Computed values

Crystal	Symmetry	Case	Functional	Remark	Result
zirconium orthosilicate	I4_1/amd	oxygen divacancy (V(O)–V(O)), charge +1, spin 1/2, about C2v symmetry, nucleus: O with 1 Si at 1.65 Å and 2 Zr at 2.12 to 2.25 Å, 3.85 Å from the atom with the most spin, mean of 2 alike	r2SCAN on HSE06 geometries	-	net spin on the atom (in its Voronoi cell) 0.031 electrons
zincite (zinc(II) oxide)	-	molybdenum atom occupying a zinc lattice site (Mo(Zn)), charge +2, spin 1, about C3v symmetry, nucleus: Mo with 5 O at 1.91 to 2.19 Å, part of the defect and with the most spin	DFT-HSE06	-	net spin on the atom (in its Voronoi cell) 1.624 electrons; net s spin on the atom (in its PAW sphere) 0.006 electrons; net p spin on the atom (in its PAW sphere) -0.004 electrons; net d spin on the atom (in its PAW sphere) 1.481 electrons; net f spin on the atom (in its PAW sphere) 0.002 electrons
monoclinic ZrO2	P21/c	Nb on Zr's site next to a vacancy of O, charge -2, spin 1/2, on the O site with 4 Zr at a mean 2.21 Å, about C1 symmetry, nucleus: O with 3 Zr at 2.04 to 2.17 Å, 3.55 Å from the atom with the most spin	r2SCAN on HSE06 geometries	-	net spin on the atom (in its Voronoi cell) 0.028 electrons
monoclinic HfO2	P21/c	La on Hf's site next to interstitial Li, charge +2, spin 1, about C1 symmetry, nucleus: Hf with 7 O at 2.04 to 2.20 Å and 1 Li at 2.51 Å, 2.08 Å from the atom with the most spin	DFT-HSE06	-	net spin on the atom (in its Voronoi cell) -0.020 electrons; net s spin on the atom (in its PAW sphere) -0.001 electrons; net p spin on the atom (in its PAW sphere) -0.001 electrons; net d spin on the atom (in its PAW sphere) -0.021 electrons
bixbyite yttrium(III) oxide	-	pair made of the hydrogen interstitial and an oxygen self-interstitial (H(i)–O(i)), charge 0, spin 1/2, about C1 symmetry, nucleus: Y with 7 O at 2.25 to 2.36 Å, 2.25 Å from the atom with the most spin	DD-PBE0 on HSE06 geometries	this charge is never the stable one	net spin on the atom (in its Voronoi cell) -0.008 electrons
hafnium orthosilicate	I4_1/amd	copper atom occupying a hafnium lattice site (Cu(Hf)), charge +1, spin 2, about C1 symmetry, nucleus: Hf with 8 O at 2.07 to 2.28 Å, 3.88 Å from the atom with the most spin	r2SCAN on HSE06 geometries	a lower, rearranged state exists	net spin on the atom (in its Voronoi cell) -0.010 electrons
beta-trisilicon tetranitride	P6_3/m	niobium atom occupying a silicon lattice site (Nb(Si)), charge 0, spin 1/2, about Cs symmetry, nucleus: Si with 4 N at 1.73 to 1.75 Å, 4.58 Å from the atom with the most spin	DD-PBE0 on HSE06 geometries	-	net spin on the atom (in its Voronoi cell) 0.004 electrons
diamond cubic elemental silicon	Fd-3m	pair made of gallium on a lattice site and tellurium on a lattice site (Ga(Si)–Te(Si)), charge 0, spin 1/2, about C3v symmetry, nucleus: Si with 4 Si at 2.36 Å, 4.48 Å from the atom with the most spin, mean of 3 alike, the lower in isotropic coupling's size of 2 such	DFT-HSE06	the cell is far too small for this state; sensitive to the k-mesh	net spin on the atom (in its Voronoi cell) 0.002 electrons; net s spin on the atom (in its PAW sphere) 0.001 electrons
ZB gallium(III) arsenide	-	pair made of a beryllium atom occupying a gallium lattice site and an oxygen atom occupying an arsenic lattice site (Be(Ga)–O(As)), charge -1, spin 1/2, about Cs symmetry, nucleus: Ga with 4 As at 2.45 to 2.46 Å, 4.05 Å from the atom with the most spin, mean of 2 alike	r2SCAN on HSE06 geometries	this charge is never the stable one	net spin on the atom (in its Voronoi cell) 0.025 electrons
zinc blende gallium(III) phosphide	-	pair made of a zinc atom occupying a gallium lattice site and a zinc atom occupying a gallium lattice site (Zn(Ga)–Zn(Ga)), charge -1, spin 1/2, about C2v symmetry, nucleus: Ga with 4 P at 2.32 to 2.37 Å, 2.32 Å from the atom with the most spin, mean of 2 alike	r2SCAN on HSE06 geometries	probably depends on the cell's size	net spin on the atom (in its Voronoi cell) -0.001 electrons
A-lanthanum(III) oxide	-	pair made of a silicon atom occupying a lanthanum lattice site and an oxygen self-interstitial (Si(La)–O(i)), charge +2, spin 1/2, about Cs symmetry, nucleus: La with 8 O at 2.31 to 3.20 Å, 2.59 Å from the atom with the most spin, mean of 2 alike	PBEsol on HSE06 geometries	-	net spin on the atom (in its Voronoi cell) 0.000 electrons
zinc-blende InP	F-43m	N on P's site next to a vacancy of P, charge 0, spin 1/2, about C1 symmetry, nucleus: In with 1 N at 2.25 Å and 2 P at 2.64 Å, with the most spin	DD-PBE0 on HSE06 geometries	this charge is never the stable one	net spin on the atom (in its Voronoi cell) 0.322 electrons
3C-SiC	F-43m	P on Si's site next to a vacancy of C, 3C polytype, charge 0, spin 1/2, about Cs symmetry, nucleus: Si with 4 C at 1.88 to 1.89 Å, 3.05 Å from the atom with the most spin, mean of 2 alike	PBEsol on HSE06 geometries	another electronic state than HSE06's	net spin on the atom (in its Voronoi cell) 0.007 electrons
quartz (silicon dioxide)	P3_221	pair made of a hafnium atom occupying a silicon lattice site and the copper interstitial (Hf(Si)–Cu(i)), charge +2, spin 1/2, about C1 symmetry, nucleus: O with 2 Si at 1.65 to 1.66 Å and 1 Cu at 2.24 Å, 2.24 Å from the atom with the most spin	r2SCAN on HSE06 geometries	-	net spin on the atom (in its Voronoi cell) 0.039 electrons
rutile stannic oxide	-	silver atom occupying a tin lattice site (Ag(Sn)), charge -1, spin 1, about D2h symmetry, nucleus: Sn with 6 O at 2.02 to 2.08 Å, 3.19 Å from the atom with the most spin, mean of 2 alike	DFT-HSE06	-	net spin on the atom (in its Voronoi cell) -0.001 electrons; net s spin on the atom (in its PAW sphere) -0.004 electrons; net d spin on the atom (in its PAW sphere) 0.001 electrons; net f spin on the atom (in its PAW sphere) 0.001 electrons
HfZrO4	Pc	W on Hf's site next to a vacancy of O, polar orthorhombic phase, Hf and Zr in alternate (001) planes, charge 0, spin 1, on the O site with 2 Hf and 2 Zr at a mean 2.19 Å, about C1 symmetry, nucleus: Zr with 6 O at 2.07 to 2.21 Å, 3.33 Å from the atom with the most spin	r2SCAN on HSE06 geometries	-	net spin on the atom (in its Voronoi cell) -0.019 electrons
α-germanium	-	hydrogen interstitial (H(i)), at the measured lattice, charge 0, spin 1/2, about D3d symmetry, nucleus: Ge with 4 Ge at 2.43 to 2.45 Å, 3.71 Å from the atom with the most spin, mean of 6 alike	r2SCAN on HSE06 geometries	this charge is never the stable one; probably depends on the cell's size	net spin on the atom (in its Voronoi cell) 0.011 electrons
2H-aluminium nitride	-	molybdenum atom occupying an aluminum lattice site (Mo(Al)), charge +1, spin 1, about C3v symmetry, nucleus: Mo with 4 N at 1.96 to 2.06 Å, part of the defect and with the most spin	r2SCAN on HSE06 geometries	-	net spin on the atom (in its Voronoi cell) 1.527 electrons
zinc blende Si0.5Ge0.5	-	rhenium atom occupying a silicon lattice site (Re(Si)), an ordered alloy, charge +1, spin 1, about Td symmetry, nucleus: Si with 4 Ge at 2.40 to 2.41 Å, 3.96 Å from the atom with the most spin, mean of 12 alike	DFT-HSE06	a mean over unlike nuclei or directions	net spin on the atom (in its Voronoi cell) 0.018 electrons; net s spin on the atom (in its PAW sphere) 0.003 electrons; net p spin on the atom (in its PAW sphere) 0.007 electrons
wurtzite gallium(III) nitride	P6_3mc	pair made of a scandium atom occupying a gallium lattice site and a gallium vacancy (Sc(Ga)–V(Ga)), charge 0, spin 3/2, about Cs symmetry, nucleus: Sc with 4 N at 1.99 to 2.11 Å, part of the defect, 4.63 Å from the atom with the most spin	DD-PBE0 on HSE06 geometries	-	net spin on the atom (in its Voronoi cell) -0.001 electrons
tetragonal SrTiO3	I4/mcm	Co on Ti's site, charge -1, spin 2, about C1 symmetry, nucleus: Ti with 6 O at 1.87 to 2.04 Å, 3.88 Å from the atom with the most spin	r2SCAN on HSE06 geometries	the ground state is unsure; some of the distortion may be the host's own	net spin on the atom (in its Voronoi cell) 0.013 electrons
rutile (titania)	-	tungsten atom occupying a titanium lattice site (W(Ti)), charge 0, spin 1, about Cs symmetry, nucleus: W with 6 O at 1.87 to 1.99 Å, part of the defect, 3.61 Å from the atom with the most spin	r2SCAN on HSE06 geometries	-	net spin on the atom (in its Voronoi cell) 0.558 electrons
rock salt magnesia	-	pair made of a fluorine atom occupying an oxygen lattice site and a gallium atom occupying a magnesium lattice site (F(O)–Ga(Mg)), charge +1, spin 1/2, about C4v symmetry, nucleus: F with 5 Mg at 1.95 to 2.21 Å, part of the defect, 2.55 Å from the atom with the most spin	DFT-HSE06	this charge is never the stable one	net spin on the atom (in its Voronoi cell) 0.092 electrons; net s spin on the atom (in its PAW sphere) 0.010 electrons; net p spin on the atom (in its PAW sphere) 0.029 electrons